First-principles data

Within r2SCAN+U, Ba4Mn3O10 (No. 64) is found to have a magnetic moment of 0.00 μB/atom.
Within r2SCAN shifted to the HSE06 gap, Rb3RhO3 (Cmcm) is found to have a refractive index at long wavelengths of 1.84, an electronic permittivity of 3.37, a refractive index at 589 nm of 1.89, a birefringence at long wavelengths of 0.171, a birefringence at 589 nm of 0.192 and an onset of direct absorption at 1 per μm of 2.76 eV.
Within r²SCAN, Sc4ZrPt5 (No. 123) is found to have a colour CIELAB (L*) of 80, a colour CIELAB (a*) of -7, a colour CIELAB (b*) of 43 and a colour CIELAB (C*) of 44.
RbBa4Sb3O (No. 140) was studied in r2SCAN+rVV10, where its quadrupole coupling size (Ba) equals 43.7 MHz, its highest NQR line (Ba) equals 24.9 MHz, its field gradient Vzz (O) equals -0.29 ×10²¹ V/m², its field gradient's asymmetry (O) equals 0.00, its quadrupole coupling size (O) equals 0.180 MHz and its highest NQR line (O) equals 0.054 MHz.
Au7Zn2Ga2 (C2/m) was studied in r²SCAN, where its calculated band gap with spin-orbit coupling equals 0.00 eV.
Within r²SCAN, Sc6AsSe5 (No. 12) is found to have a shear modulus of 47.7 GPa, a Young's modulus of 120 GPa, a Poisson ratio of 0.26, a density of 5.00 g/cm³, a hydrostatic bulk modulus of 84.3 GPa and a universal anisotropy index of 1.0.
GeAsTe3 (P21/m) was studied in r2SCAN+rVV10, where its states at Fermi level with spin-orbit coupling equals 0.37 per eV per atom.
MnGa2Se2S2 (No. 5) was studied in r²SCAN, where its mean Bader basin volume (Mn) equals 14.8 Å³, its mean Bader basin volume (Ga) equals 13.5 Å³, its mean Bader basin volume (Se) equals 32.2 Å³ and its mean Bader basin volume (S) equals 29.1 Å³.
Tb2Hf2O5S2 (No. 139) was studied in r²SCAN, where its electron density of states mass equals 0.98 m_e, its effective density of conduction states at 300 K equals 2.4e+19 per cm³, its distance to the next conduction band equals 0.18 eV, its hole mass equals 0.77 m_e, its hole density of states mass equals 2.5 m_e and its effective density of valence states at 300 K equals 9.9e+19 per cm³.
ScCo4Sn6 (I-42m) was studied in r²SCAN, where its mean Bader charge (Sc) equals 1.54 e, its mean Bader charge (Co) equals -0.53 e and its mean Bader charge (Sn) equals 0.10 e.
Within r²SCAN, LiPa8S17 (No. 12) is found to have a plasma frequency of 0.41 eV, a rms Fermi velocity of 0.66 ×10⁵ m/s, a resistivity times mean free path of 215 ×10⁻¹⁶ Ω m², a lowest plasma frequency of 0.27 eV, a highest plasma frequency of 0.49 eV and a resistivity times mean free path along best axis of 153 ×10⁻¹⁶ Ω m².
Within r2SCAN+U, Ca5Cr3O13 (P1) is found to have a hole mass (at 16° from [111]) of 12 m_e and a hole mass (at 4° from [1−1−1]) of 37 m_e.
U2AsN2 (P-3m1) was studied in r²SCAN, where its bulk modulus equals 132 GPa.
Within r2SCAN+rVV10 shifted to the HSE06 gap, NaPbErCl6 (P-31c) is found to have a refractive index at 589 nm (across c) of 1.88 and a refractive index at 589 nm (along c) of 1.87.
Within r²SCAN, KMo2S4 (P2) is found to have a formation energy of -1.07 eV/atom.
Within r2SCAN+rVV10, Ce4C2I2Br3 (C2/m) is found to have a magnetisation of 0.008 T and a spin polarisation at Fermi level of 17 %.
ScIr3B (Pm-3m) was studied in r²SCAN, where its states at the Fermi level equals 0.42 per eV per atom.
Within r²SCAN, Ba3(BO3)(PO4) (P63mc) is found to have a bulk over shear modulus of 2.44, a longitudinal sound speed of 4.71 km/s, a transverse sound speed of 2.43 km/s, a mean sound speed of 2.72 km/s, a Debye temperature of 320 K and a minimum lattice thermal conductivity of 0.83 W/(m K).
Ca3Au4Sb2 (C2/m) was studied in r²SCAN, where its mean Bader charge (Ca) equals 1.47 e, its mean Bader charge (Au) equals -0.83 e and its mean Bader charge (Sb) equals -0.54 e.
Within r²SCAN, TiTaB4 (No. 119) is found to have a quadrupole coupling size (Ta) of 512 MHz and a highest NQR line (Ta) of 110 MHz.
MgPtIn5 (No. 123) was studied in r²SCAN, where its absorption of a small sphere in water (400 to 700 nm) equals 8.9 μm²/μm³ and its absorption of a small sphere in water (700 to 1350 nm) equals 2.0 μm²/μm³.
Within r²SCAN, FrCuF5 (Immm) is found to have a hole mass (along a) of 0.20 m_e, a hole mass (along c) of 14 m_e and a hole mass (along b) of 24 m_e.
Sr2Mg15In2 (R-3m) was studied in r²SCAN, where its electrons per atom (filled shells, In 5s) equals 1.6, its band centre from the Fermi level (filled shells, In 5s) equals -5.38 eV, its electrons per atom (filled shells, In 5p) equals 3.4 and its band centre from the Fermi level (filled shells, In 5p) equals -2.37 eV.
Co2ZnAl3 (No. 123) was studied in r²SCAN, where its log moment slope with log volume equals 1.43 and its hydrostatic bulk modulus equals 139 GPa.